Calculated properties

[r2SCAN+U+rVV10] NaTl2VBr6 [R-3, #148]: electron DOS mass m_de = 2.1 mₑ, effective density of states in the conduction band at 300 K = 7.9e+19 per cm³, ΔE to next CB (same spin) = 1.42 eV, spin splitting between the conduction band edges = 1.26 eV, m_h* = 3.4 mₑ, DOS effective mass m*_DOS (holes) = 5.1 mₑ